compound	symmetry	functional	shear modulus (Hill average) [GPa]	Young's modulus (Hill average) [GPa]	elastic constant C11 [GPa]	elastic constant C12 [GPa]	elastic constant C13 [GPa]	elastic constant C33 [GPa]
TiZrSnC	P63mc	MACE-MPA-0 (machine-learned potential)	77.83	197.1	262.7	106.8	76.02	227.6
Zr4C2TeSe	P-6m2	MACE-MPA-0 (machine-learned potential)	86.63	218.0	253.2	83.85	105.0	260.5